compound  symmetry  method  result
GaIrNiFe  F-43m  DFT-r2SCAN  sizes of spin moments (with spin-orbit coupling, Fe) 3.22 μB; sizes of spin moments (with spin-orbit coupling, Ni) 0.52 μB; sizes of spin moments (with spin-orbit coupling, Ir) 0.45 μB; net spin moment (with spin-orbit coupling) 4.12 μB per formula unit
WRb₂CsCl₈  P-1  r²SCAN+U+rVV10  sizes of spin moments (with spin-orbit coupling, W) 0.62 μB
ZnPt₁₂Mn₃  P4/mmm  DFT-r2SCAN  sizes of spin moments (with spin-orbit coupling, Mn) 4.04 μB; net spin moment (with spin-orbit coupling) 13.20 μB per formula unit
CeNaTe₂  R-3m  r²SCAN+rVV10  sizes of spin moments (with spin-orbit coupling, Ce) 1.03 μB
RuTl₂RbF₆  Pmmn  DFT-r2SCAN  sizes of spin moments (with spin-orbit coupling, Ru) 0.64 μB
PaTl₃Sb₃S₈  R-3m  r²SCAN+rVV10  sizes of spin moments (with spin-orbit coupling, Pa) 0.67 μB
PtNi₃Co₄  Pmma  DFT-r2SCAN  sizes of spin moments (with spin-orbit coupling, Co) 2.05 μB; sizes of spin moments (with spin-orbit coupling, Ni) 0.81 μB; sizes of spin moments (with spin-orbit coupling, Pt) 0.37 μB; net spin moment (with spin-orbit coupling) 10.23 μB per formula unit
Al₂MnI₆Br₂  C2/m  r²SCAN+U+rVV10  sizes of spin moments (with spin-orbit coupling, Mn) 4.59 μB
HfFeAl  P-62m  DFT-r2SCAN  sizes of spin moments (with spin-orbit coupling, Hf) 0.18 μB; sizes of spin moments (with spin-orbit coupling, Fe) 1.94 μB; net spin moment (with spin-orbit coupling) 0.28 μB per formula unit
PaBaTl₂F₈  I-4m2  DFT-r2SCAN  sizes of spin moments (with spin-orbit coupling, Pa) 0.70 μB; net spin moment (with spin-orbit coupling) 0.84 μB per formula unit
WTa₄S₈  P6₃/mmc  DFT-r2SCAN  sizes of spin moments (with spin-orbit coupling, W) 1.11 μB
Hf4Co2In4Sn  P2/m  DFT-r2SCAN  sizes of spin moments (with spin-orbit coupling, Co) 1.03 μB
PuHCl  R-3m  r²SCAN+rVV10  sizes of spin moments (with spin-orbit coupling, Pu) 4.25 μB
KLiPa2S5  I4/mcm  DFT-r2SCAN  sizes of spin moments (with spin-orbit coupling, Pa) 0.72 μB; net spin moment (with spin-orbit coupling) 1.87 μB per formula unit
Pt₁₂MnHf₃  P4/mmm  DFT-r2SCAN  sizes of spin moments (with spin-orbit coupling, Mn) 4.22 μB; net spin moment (with spin-orbit coupling) 4.95 μB per formula unit
Ta₂Zn₂CuO₈  C2/c  DFT-r2SCAN  sizes of spin moments (with spin-orbit coupling, Cu) 0.71 μB; net spin moment (with spin-orbit coupling) 1.00 μB per formula unit
CdPbAgO₄  Imma  DFT-r2SCAN  sizes of spin moments (with spin-orbit coupling, Ag) 0.43 μB
HgMoS₂O₈  R-3  r²SCAN+U  sizes of spin moments (with spin-orbit coupling, Hg) 0.40 μB; sizes of spin moments (with spin-orbit coupling, Mo) 1.80 μB
WFe14Si  Cmmm  DFT-r2SCAN  sizes of spin moments (with spin-orbit coupling, W) 0.53 μB; net spin moment (with spin-orbit coupling) 34.37 μB per formula unit
Ta₂MnO₆  P2/c  r²SCAN+U  sizes of spin moments (with spin-orbit coupling, Mn) 4.18 μB
Tl2CuBr3Cl  Immm  r²SCAN+rVV10  sizes of spin moments (with spin-orbit coupling, Cu) 0.45 μB
Pd4PtCu  P2/m  DFT-r2SCAN  sizes of spin moments (with spin-orbit coupling, Pd) 0.16 μB; sizes of spin moments (with spin-orbit coupling, Pt) 0.16 μB; net spin moment (with spin-orbit coupling) 0.75 μB per formula unit
Cs₃Re₄O₁₆P₃  P-43m  DFT-r2SCAN  sizes of spin moments (with spin-orbit coupling, Re) 0.24 μB; net spin moment (with spin-orbit coupling) 1.89 μB per formula unit
AcMnO4  I41/amd  r²SCAN+U  sizes of spin moments (with spin-orbit coupling, Mn) 1.54 μB
Ca2FeSn2  C2/m  DFT-r2SCAN  sizes of spin moments (with spin-orbit coupling, Fe) 2.97 μB
BaGdCuTeSe2  Cmcm  r²SCAN+rVV10  sizes of spin moments (with spin-orbit coupling, Gd) 6.96 μB
Ir₂CrNb  P4/mmm  DFT-r2SCAN  sizes of spin moments (with spin-orbit coupling, Cr) 2.84 μB
TcRhAcO₆  P312  DFT-r2SCAN  sizes of spin moments (with spin-orbit coupling, Tc) 0.72 μB
MoTlRb₂Cl₆  P2₁/m  r²SCAN+U+rVV10  sizes of spin moments (with spin-orbit coupling, Mo) 2.13 μB
Ir₂FeHf₃  Cmmm  DFT-r2SCAN  sizes of spin moments (with spin-orbit coupling, Fe) 1.83 μB; net spin moment (with spin-orbit coupling) 1.60 μB per formula unit
Fe₂Yb  P6₃/mmc  DFT-r2SCAN  sizes of spin moments (with spin-orbit coupling, Fe) 2.71 μB
OsPuB₄  Cmmm  DFT-r2SCAN  sizes of spin moments (with spin-orbit coupling, Pu) 4.04 μB